{"formula": "monoclinic Br₆I₃Li₂Na", "sg": "C2/m", "xc": "HSE06", "energy of formation [eV/atom]": -0.92}
{"formula": "rhombohedral perovskite GaLaO₃", "case": "(0001) biaxial strain, ε = +2.4%", "xc": "PET-OMat-S (machine-learned potential)", "energy relative to the unstrained cell [meV/atom]": 14.27, "mean in-plane stress, positive in tension [GPa]": 7.622}